Computed values

Task: estimate the PET-MAD, by classical dynamics at 300 K result for InAl4N5 (I-4) (temperature: 1600).
Answer: linear thermal expansion coefficient at 300 K from molecular dynamics with a universal interatomic potential 5.9 ppm/K

Task: estimate the r²SCAN result for tetragonal Ag$_{2}$Sc$_{3}$Zn$_{2}$ (#139).
Answer: modulus of elasticity in shear 44 GPa and Young's modulus 113 GPa

Task: estimate the r²SCAN result for cubic NiRh$_{2}$Zn (#225).
Answer: calculated energy band gap 0.0 eV

Q: What does an optimally tuned hybrid (PBE-based, with a spin-orbit correction) give for triclinic HfLu$_{2}$S$_{5}$ (#2)?
A: The calculated lowest direct band gap minus fundamental band gap from the optimally tuned hybrid is 0.24 eV.

Task: estimate the r²SCAN result for Sm3Y2Pt2Pb (I-42m) (species: H2 O2).
Answer: energy liberated on incorporation of H$_{2}$ 2.09 eV per molecule, first-step H$_{2}$ uptake by mass 0.22 %, energy liberated on incorporation of O$_{2}$ 12.49 eV per molecule and first-step O$_{2}$ uptake by mass 2.6 %

Q: What does r²SCAN give for rhombohedral Ag$_{3}$As$_{7}$Ni$_{16}$Sn$_{3}$ (#160)?
A: The modulus of elasticity in shear is 21 GPa and the Young's modulus is 60 GPa.

Task: estimate the r²SCAN+rVV10 result for Bi6 Gd1 Ge4 In1 Te15 (No. 143).
Answer: mass density 7.13 g/cm³, energy above the convex hull of competing phases 54 meV/atom and atomization energy per atom 3.12 eV/atom

Q: What does r²SCAN+U give for A-site-ordered perovskite Cu$_{3}$O$_{12}$SrTi$_{4}$?
A: The bulk elastic modulus is 224 GPa.